Computed values

compound	space group	case	functional	remark	net unpaired spin inside the atomic Voronoi polyhedron [electrons]	d-orbital spin population in the atom's PAW sphere [electrons]
o-HfO₂	Pca2₁	Y at the Hf position adjacent to a H interstitial defect, charge +1, spin 1/2, about C1 symmetry, nucleus: Y with 8 O at 2.14 to 3.06 Å and 1 H at 2.75 Å, part of the defect, 2.39 Å from the atom with the most spin	HSE	the electron may be partly the host's own	-0.001	-0.002